First-principles data

With PBEsol on HSE06 geometries, we obtain for Sb at a substitutional site complexed with a Si interstitial in diamond cubic elemental silicon (charge 0, spin 1/2, about Cs symmetry, nucleus: Si with 4 Si at 2.33 to 2.36 Å, 5.25 Å from the atom with the most spin, mean of 2 alike) a site spin magnetisation (Voronoi-cell integration) of 0.013 electrons.